Calculated properties

GW (G₀W₀@PBE) gives In2AlGaO6 in R3 (-3% biaxial strain in the (0001) plane) a calculated minimum vertical band gap of 3.744 eV.